DD-r²SCAN gives the Y–H complex ($\mathrm{Y_{Hf}}$–$\mathrm{H_{i}}$) in HZO (Pc, monoclinic) (an ordered alloy, in its lowest form at each charge) (remark: not checked against measurements) a (2−/0) CTL above the VBM of 4.39 eV, a pressure dependence of the (0/-2) level above E$_{V}$, d(E$_{T}$ − E$_{V}$)/dP of 6 meV/GPa and a pressure coefficient of E$_{C}$ − ε(0/-2) of 8 meV/GPa.
r²SCAN with HSE06 band edges gives Al on the C site ($\mathrm{Al_{C}}$) in silicon carbodiimide nitride (Aea2, orthorhombic) (remark: the carriers may be the host's own; an unsure finite-size correction; a charge may not be stable; the host's gap may be too narrow; this method missed its lab check) a (3−/−) CTL above the VBM of 4.53 eV and a (3−/−) CTL below the CBM of 1.24 eV.
r²SCAN with HSE06 band edges gives the P interstitial ($\mathrm{P_{i}}$) in Zn$_{4}$SeS$_{3}$ (P$\bar{4}$3m, cubic) (an ordered alloy) (remark: a lower state may be missing; a charge may not be stable; the host's gap may be too narrow) a (+/2+) CTL above the VBM of 0.49 eV and a (+/2+) CTL below the CBM of 2.54 eV.
HSE06 predicts that Li on the Ga site ($\mathrm{Li_{Ga}}$) in gallium aluminum nitride (GaAl$_{7}$N$_{8}$) (Cm, monoclinic) (an ordered alloy) (remark: the host's gap may be too narrow) has a (0/+) CTL above the VBM of 0.43 eV, a (0/+) CTL below the CBM of 4.80 eV, a (−/0) CTL above the VBM of 1.03 eV, a (−/0) CTL below the CBM of 4.20 eV, a (2−/−) CTL above the VBM of 1.78 eV and a (2−/−) CTL below the CBM of 3.45 eV.
G0W0 from r²SCAN + r²SCAN relaxation energies predicts that the Pt interstitial ($\mathrm{Pt_{i}}$) in ζ-niobium pentoxide (remark: a lower state may be missing; spin-orbit coupling matters here, and is left out; less sure for a partly filled d or f shell; an unsure finite-size correction; a charge may not be stable; the host's gap is unsure; not converged with the cell's size; not checked against measurements) has a (4+/5+) CTL above the VBM of 0.30 eV.
r²SCAN+rVV10 with HSE06 band edges predicts that K on Mo's site in 2H-MoSe2 (P63/mmc) (remark: not converged with the cell's size; a charge may not be stable) has a (0/+) CTL above the VBM of 0.15 eV and a (0/+) CTL below the CBM of 1.25 eV.
DD-r²SCAN gives the N–Si complex ($\mathrm{N_{As}}$–$\mathrm{Si_{Ga}}$) in ZB gallium arsenide (in its lowest form at each charge) (remark: the pair may not be bound) a (−/+) CTL above the VBM of 1.14 eV, a pressure dependence of the (+1/-1) level above E$_{V}$, d(E$_{T}$ − E$_{V}$)/dP of 22 meV/GPa and a pressure coefficient of E$_{C}$ − ε(+1/-1) of 91 meV/GPa.
HSE06 gives C on the O site ($\mathrm{C_{O}}$) in α-alumina (net spin 0 μB at charge +6 and 1 μB at charge +5, in a metastable form at charge +5) (remark: it has rearranged away from the named sites; one charge is never the lowest (negative U); the same atoms are lower as another defect; an unsure charge correction) a (5+/6+) CTL above the VBM of 2.60 eV and a (5+/6+) CTL below the CBM of 5.51 eV.
PBEsol on r²SCAN geometries predicts that an excess Mn atom in non-crystalline HfO$_{2}$ (mean over cells' lowest sites) (remark: not checked against measurements; a learned potential made the glass; this method may prefer other sites) has a (3+/4+) CTL above the VBM of 0.77 eV and a (2+/3+) CTL above the VBM of 1.61 eV.
r2SCAN gives Mg on Si's site next to P on C's site in 4H-SiC (P63mc) (on the quasi-cubic site of C and the quasi-cubic site of Si, net spin 3 μB at charge +2 and 2 μB at charge +1) (remark: the spin is unsure; one charge would lose its carrier to a band; this method missed its lab check) a (+/2+) CTL above the VBM of -0.22 eV and a (+/2+) CTL below the CBM of 2.83 eV.
r²SCAN+rVV10 gives free-standing puckered GeSe ML with Al at one Ge site (remark: such values missed their lab check) a (0/+) CTL above the VBM of 0.39 eV, a (0/+) CTL below the CBM of 1.22 eV, an absolute (+1/0) transition level (vacuum level = 0) of -4.60 eV, a (−/0) CTL above the VBM of 1.10 eV, a (−/0) CTL below the CBM of 0.51 eV and an absolute (0/-1) transition level (vacuum level = 0) of -3.89 eV.
DD-r²SCAN gives W on the Al site ($\mathrm{W_{Al}}$) in wurtzite aluminum nitride (P6$_{3}$mc, hexagonal) (net spin 0 μB at charge +3 and 1 μB at charge +2) a (2+/3+) CTL above the VBM of 2.03 eV and a (2+/3+) CTL below the CBM of 4.62 eV.
DD-r²SCAN predicts that a vacant B site ($\mathrm{Va_{B}}$) in c-boron nitride (net spin 3 μB at charge 0 and 2 μB at charge -1) has a (−/0) CTL above the VBM of 2.65 eV and a (−/0) CTL below the CBM of 4.02 eV.
HSE06 on r²SCAN geometries gives an extra Co atom in amorphous GeSe (mean over cells' lowest sites) (remark: not checked against measurements; a learned potential made the glass; an electronic state is unsure) a (2+/3+) CTL above the VBM of 0.09 eV, a (0/2+) CTL above the VBM of 0.42 eV and a (−/0) CTL above the VBM of 0.84 eV.
DD-r²SCAN predicts that the S–Ni complex ($\mathrm{S_{Si}}$–$\mathrm{Ni_{i}}$) in diamond cubic silicon (in its lowest form at each charge) has a (+/2+) CTL above the VBM of 0.39 eV, a pressure dependence of the (+2/+1) level above E$_{V}$, d(E$_{T}$ − E$_{V}$)/dP of -5 meV/GPa and a pressure coefficient of E$_{C}$ − ε(+2/+1) of -12 meV/GPa.
r²SCAN+rVV10 on r²SCAN geometries predicts that an extra In atom in amorphous Zn2SiO4 (mean over cells' lowest sites) (remark: not checked against measurements; a learned potential made the glass; a charge between them is left out, as it didn't stay on the guest) has a (+/3+) CTL above the VBM of 1.73 eV.
DD-RSH-CAM predicts that P on the Mg site ($\mathrm{P_{Mg}}$) in magnesium zinc selenide (MgZn$_{3}$Se$_{4}$) (P$\bar{4}$3m, cubic) (an ordered alloy) (remark: a charge may not be stable) has a (2+/3+) CTL above the VBM of 0.92 eV, a (2+/3+) CTL below the CBM of 2.45 eV, a (+/2+) CTL above the VBM of 1.05 eV, a (+/2+) CTL below the CBM of 2.32 eV, a (2−/−) CTL above the VBM of 3.37 eV and a (2−/−) CTL below the CBM of 0.00 eV.
G0W0 from r²SCAN + r²SCAN relaxation energies predicts that Bi on Ga's site in Ga3AlP4 (P-43m) (an ordered alloy) (remark: spin-orbit coupling matters here, and is left out; not converged with the cell's size; not checked against measurements) has a (+/2+) CTL above the VBM of 0.61 eV and a (0/+) CTL above the VBM of 1.15 eV.
DD-RSH-CAM gives Pd on the Y site ($\mathrm{Pd_{Y}}$) in YAG (YAG) (Ia$\bar{3}$d, cubic) (remark: less sure for a partly filled d or f shell; the host's gap may be too wide) a (0/+) CTL above the VBM of 2.27 eV, a (0/+) CTL below the CBM of 5.81 eV, a (−/0) CTL above the VBM of 2.99 eV, a (−/0) CTL below the CBM of 5.09 eV, a (2−/−) CTL above the VBM of 5.28 eV and a (2−/−) CTL below the CBM of 2.80 eV.
HISS predicts that Mg on the Zr site ($\mathrm{Mg_{Zr}}$) in monoclinic zirconia (net spin 2 μB at charge +2 and 1 μB at charge +1) (remark: the same atoms are lower as another defect; the host itself traps this carrier about as well; this method missed its lab check) has a (+/2+) CTL above the VBM of 0.76 eV and a (+/2+) CTL below the CBM of 5.38 eV.
HSE06 gives As on Si's site next to C on O's site in α-quartz SiO2 (P3221) (net spin 0 μB at charge -1 and 1 μB at charge -2, in a metastable form at charge -1) (remark: it has rearranged away from the named sites; one charge is never the lowest (negative U); the pair isn't bound at some charges) a (2−/−) CTL above the VBM of 6.98 eV and a (2−/−) CTL below the CBM of 0.85 eV.
HSE06 predicts that the Zr–vacancy complex ($\mathrm{Zr_{Ga}}$–$\mathrm{Va_{Ga}}$) in beta-gallium oxide (on the Ga site with 4 O neighbours at a mean 1.84 Å and the Ga site with 4 O neighbours at a mean 1.84 Å, net spin 1 μB at charge +1 and 2 μB at charge 0, in a metastable form at charge +1) (remark: it has rearranged away from the named sites; one charge is never the lowest (negative U); may be a broken-symmetry spin state; its two charges lie on unlike sites) has a (0/+) CTL above the VBM of 0.36 eV and a (0/+) CTL below the CBM of 3.85 eV.
HSE06 on r²SCAN geometries predicts that an extra Y atom in amorphous Si2N2O (mean over cells' lowest sites) (remark: not checked against measurements; a learned potential made the glass; the guest binds to a flaw of the glass in some cells; a charge between them is left out, as it didn't stay on the guest) has a (+/3+) CTL above the VBM of 1.14 eV.
rev-vdW-DF2 gives an adatom of Cr on free-standing monolayer 1T-SnS2 (remark: at one charge the adatom has sunk in, nearly as a split interstitial; such values missed their lab check) a (+/2+) CTL above the VBM of -0.01 eV, a (+/2+) CTL below the CBM of 1.49 eV and an absolute (+2/+1) transition level (vacuum level = 0) of -6.96 eV.